Within r2SCAN, V2GaC (P63/mmc) is found to have a bulk modulus B_0 of 189 GPa. Within r2SCAN+rVV10, SrCaSn (Pnma) is found to have a bulk modulus B_0 of 33 GPa.